First-principles data

* rhombohedral Na₅H₄F (R3̄m): mBJ calculated VBM–CBM gap 7.31 eV
* tetragonal Mo₅Co₄Nb (P4/mmm): GAM spin polarization around the Fermi energy -18.88 %, largest atomic spin magnetic moment 1.755 μB